DFT results

DFT (r2SCAN) run on TiSi2 (Cmcm), H_{i} diffusion, at the highest saddle for diffusion in three dimensions, H next to 2 Si finished: shortest H-Si distance = 1.56 Å, distance of H from the nearest ideal Si site = 1.25 Å, length of H's hop = 1.91 Å
DFT (r2SCAN) run on Mo3Si (Pm-3n), H_{i} diffusion, at the highest saddle for diffusion in three dimensions, H next to 1 Si and 2 Mo finished: shortest H-Si distance = 1.72 Å, shortest H-Mo distance = 1.76 Å, distance of H from the nearest ideal Si site = 1.53 Å, length of H's hop = 1.13 Å